Simulation summary

* the gas-phase ion-pair formation e⁻ + Rh(MeCp)(CO) → Rh(MeCp)⁻ + CO⁺ + e⁻: B2GP-PLYP-D3(BJ)//ωB97X-D3(BJ) (remark: not checked against measurements; a ground state's spin is unsure) minimum energy thermochemically required for the reaction at 0 K 15.83 eV
* Si3Ge:Al (P-4m2, [Al] = 3.8×10²⁰ cm⁻³, 3.12% of Ge sites), periodically doped ordered alloy, neutral impurities, r2SCAN cell parameters from before doping: r2SCAN (remark: the same calculation in HSE06 missed its lab check) relative change in the optical effective mass due to spin-orbit coupling for the undoped host at the same hole density in the rigid-band approximation 8 %
* YGe3 in Cmcm, crystal structure from r2SCAN, cell edges c, a, b in order of increasing length: r2SCAN + Boltzmann transport with a constant mean free path (remark: this method missed its lab check; the bands' parts of the mean Hall coefficient nearly cancel, so unequal scattering could change even its sign; so anisotropic that a polycrystal's value can lie far from the mean) ordinary low-field Hall coefficient RH for B ∥ a at 295 K (negative for electrons) -2.63 ×10⁻¹⁰ m³/C, normal Hall coefficient at 295 K (low field along b, negative for n-type conduction) 3.18 ×10⁻¹⁰ m³/C, RH (ordinary, B → 0, B ∥ c, T = 295 K, negative if electron-like) 0.567 ×10⁻¹⁰ m³/C, ordinary ⟨RH⟩ (295 K, B → 0, orientation average) 0.372 ×10⁻¹⁰ m³/C
* pristine (100) facet of Cu, ordered monolayer of the carboxylic acid C9H18O2 (R-COOH → RCOO* + ½ H2, R = octyl), 3.94 molecules/nm², 1 per cell: rev-vdW-DF2 (remark: not checked against measurements) energy of reaction per attached molecule starting from the unfunctionalised substrate and the gas (negative if downhill) -1.52 eV, SAM formation energy per area vs the unfunctionalized surface and gas-phase precursor (favorable when negative) -6.0 eV/nm², bare-substrate work function 4.82 eV
* bare Ru(0001), (benzene)(1,3-cyclohexadiene)ruthenium adsorbed on a full inhibitor layer of acetylacetone (enol) (bound by Hacac → C5H7O2* + ½ H2; 2.5 per nm²), less one molecule per cell,, 1.57 nm² cell, gas at 10 Pa: transition-state theory on r2SCAN+rVV10 (remark: not checked against measurements; with estimated vibrations) log10 of the equilibrium fractional coverage by the intact molecule at 250 °C, ignoring reactions -5.3
* reaction TiI4* + SiCl3* → TiI3* + SiCl3I* on Si-terminated C49-TiSi2(021) (axes a < c < b): RPBE//rev-vdW-DF2 (remark: this method puts whole depositions too far uphill; the surface itself rearranges) energy change of the surface reaction, each species adsorbed on its own 0.35 eV
* germanium, H(i)-C(Ge), at the measured lattice, charge -1, C3v symmetry, local vibrational mode: the highest of 4, mainly a stretch of C-H: PBEsol vibrational wavenumber in the harmonic approximation using a cell with 64 sites and a single k point 2749 cm⁻¹
* amorphous indium gallium zinc oxide with an atomic ratio of In:Ga:Zn = 1:1:4, O atom (bonded to 1 Ga and 3 Zn at 1.86 to 2.14 Å), sample 3, generated by quenching, no defect introduced: HSE06 on r2SCAN geometries (remark: such values missed their lab check; a learned potential made the glass) ¹⁷O QCC (C_Q) -2.54 MHz